formula; space group; functional; remark; result
intermetallic Pd₅Zn₃; Pbam, #55; r²SCAN; -; distance between the nearest palladium and zinc atoms 2.51 Å
intermetallic Zr₂Ni₃Ga; P6₃/mmc, #194; r²SCAN; -; "width of the energy range where the principal components of Re ε differ in sign 0.00 eV; average interband contribution to Im(ε) in the 800–2500 nm range 54"
intermetallic TmNiBi; F4̄3m, #216; r²SCAN; 4f levels left out; "band gap pressure coefficient 3.2 meV/GPa; calculated volumetric deformation potential of the energy gap -0.29 eV; calculated change in the smallest direct energy gap per unit volumetric strain -8.62 eV; hydrostatic bulk modulus 92.9 GPa"
strontium calcium tungsten oxide Sr₂CaWO₆; C2/m, #12; r²SCAN; -; effective mass of electrons 1.10 m₀
strontium calcium fluoride SrCa₂F; Fd3̄m, #227; r2SCAN+rVV10; -; "ε1 at 633 nm -4.3; ε2 at 633 nm 4.7"
Ca2VO4; P21/c; r2SCAN+U; -; formation energy from the elements -3.00 eV per atom
intermetallic Ta₂W₃Mo₂; C2/m, #12; r²SCAN; -; calculated electronic band gap Eg with SOC included 0.00 eV
BaCoO₂Cl; Cmcm, #63; r2SCAN + spin-orbit coupling; -; "local orbital moment on Co for spin quantisation along the c axis 0.093 Bohr magnetons; orbital contribution to the Co magnetic moment with spins oriented along the a axis 0.090 Bohr magnetons"
Sc3Zr3MnAs2; P-62m; r²SCAN; -; "average atomic basin volume of scandium from Bader analysis 12.1 Å³; average atomic basin volume of zirconium from Bader analysis 20.1 Å³; average atomic basin volume of manganese from Bader analysis 26.2 Å³; average atomic basin volume of arsenic from Bader analysis 27.5 Å³"
intermetallic SrRh₂Bi₂; P2₁/m, #11; r²SCAN; -; "interband part of Im ε(ω) at a photon energy of 3 eV 7.1; interband part of Im ε(ω) at a photon energy of 5 eV 7.6"
intermetallic Ba₄Sr₅Zn₂; P2/m, #10; r²SCAN; -; "ρλ along the worst axis 156 ×10⁻¹⁶ Ω m²; current spin polarization -17 %"
rubidium thallium zinc fluoride Rb₃TlZn₂F₈; P3̄m1, #164; r²SCAN; -; "average atomic basin volume of rubidium from Bader analysis 28.2 Å³; average atomic basin volume of thallium from Bader analysis 26.2 Å³; average atomic basin volume of zinc from Bader analysis 11.7 Å³; average atomic basin volume of fluorine from Bader analysis 18.4 Å³"